DFT results

| Compound | Method | Result |
|---|---|---|
| Ru(cyclo-CCHCHCHCH)(CH$_3$)(CO)$_2$* → Ru(CH$_3$)(CO)$_2$* + cyclo-CCHCHCHCH* on Ru(0001) | harmonic transition-state theory on RPBE//rev-vdW-DF2 | log10 of the rate constant of the forward reaction in s⁻¹ at 200 °C 2.2; log10 of the rate constant of the forward reaction in s⁻¹ at 300 °C 4.0; log10 of the rate constant of the forward reaction in s⁻¹ at 400 °C 5.4; log10(k$_{rev}$/s⁻¹) at 300 °C, per site at unit coverages 9.5 |
| cyclo[CH$_2$CH$_2$CH$_2$CH$_2$CHCH]* → cyclo[CH$_2$CH$_2$CH$_2$CHCHCH]* + H* on Mo(111) | harmonic transition-state theory on RPBE//rev-vdW-DF2 | log10 of the rate constant of the forward reaction in s⁻¹ at 200 °C 11.8; log10 of the rate constant of the forward reaction in s⁻¹ at 300 °C 12.0; log10 of the rate constant of the forward reaction in s⁻¹ at 400 °C 12.2; log10(k$_{rev}$/s⁻¹) at 300 °C, per site at unit coverages 7.5; common logarithm of the reaction probability per molecule striking the surface from the gas at 300 °C -4.8 |